Computed values

r²SCAN run on V6CrMn2 (C2/m) finished: resistivity times mean free path along worst axis = 19.2 ×10⁻¹⁶ Ω m²
r²SCAN run on CaAg4In4 (I4/m) finished: interband ε2 (3 eV) = 8.0, interband ε2 (5 eV) = 2.5
r²SCAN run on V2FeNi9 (P4/mmm) finished: energy of formation = -0.15 eV/atom
r²SCAN run on MnRuPt6 (C2/m) finished: mean Bader charge (Mn) = 1.11 e, mean Bader charge (Ru) = 0.57 e, mean Bader charge (Pt) = -0.28 e
r²SCAN run on LuRhSn (P-62m) finished: field gradient Vzz (Lu) = 8.07 ×10²¹ V/m², field gradient's asymmetry (Lu) = 0.21, quadrupole coupling size (Lu) = 681 MHz, highest NQR line (Lu) = 145 MHz, field gradient Vzz (Sn) = 9.83 ×10²¹ V/m², field gradient's asymmetry (Sn) = 0.97
r²SCAN run on K3Cd2OsO6 (C2/m) finished: nearest neighbours (Os–O) = 1.99 Å, nearest neighbours (Cd–O) = 2.35 Å, nearest neighbours (K–O) = 2.62 Å
r²SCAN run on LaPdAuSi2 (I-4m2) finished: shear modulus = 58.2 GPa, Young's modulus = 151 GPa, Poisson ratio = 0.30, density = 8.76 g/cm³, hydrostatic bulk modulus = 123 GPa, universal anisotropy index = 0.31
r²SCAN run on CaNi4SbAs2 (P4/mmm) finished: electrons per atom (filled shells, As 4s) = 1.7, band centre from the Fermi level (filled shells, As 4s) = -12.09 eV, electrons per atom (filled shells, As 4p) = 4.0, band centre from the Fermi level (filled shells, As 4p) = -4.35 eV
r2SCAN+rVV10 run on RbAuSe2 (P4/mbm) finished: electron density of states mass = 3.1 m_e, effective density of conduction states at 300 K = 1.4e+20 per cm³, distance to the next conduction band = 0.00 eV, hole mass = 2.7 m_e, hole density of states mass = 3.5 m_e, effective density of valence states at 300 K = 1.6e+20 per cm³
r²SCAN run on Pt14AuIn (Amm2) finished: mean Bader charge (Pt) = -0.08 e, mean Bader charge (Au) = -0.09 e, mean Bader charge (In) = 1.15 e
r²SCAN run on Pd8SiTe2 (C2/m) finished: states at the Fermi level per eV per atom of its element (Pd 4d) = 0.25, states at the Fermi level per eV per atom of its element (Si 3p) = 0.26, states at the Fermi level per eV per atom of its element (Te 5s) = 0.049, states at the Fermi level per eV per atom of its element (Te 5p) = 0.46
r²SCAN run on U2Ir2Sn (P4/mbm) finished: mean Bader charge (U) = 1.50 e, mean Bader charge (Ir) = -1.44 e, mean Bader charge (Sn) = -0.13 e